Q: What does DFT (r2SCAN) give for the (1 -1 0) Mg4P6N12Te surface (P1) (remark: may be polar)?
A: The surface energy is 1.42 J/m².

Q: What does DFT (PBEsol) give for the (3 1 1) Ni20Mg3B6 surface (Fm-3m) (no spin)?
A: The surface energy is 2.52 J/m².

Q: What does DFT (LDA) give for the (02-21) Sn3La surface (R-3m)?
A: The surface energy is 0.73 J/m².

Q: What does DFT (PBEsol) give for the (1 1 0) Ga surface (Pnnm)?
A: The surface energy is 0.46 J/m².
Measurements on Ga (Cmce) find a mean surface energy of 0.77 J/m² (293 K).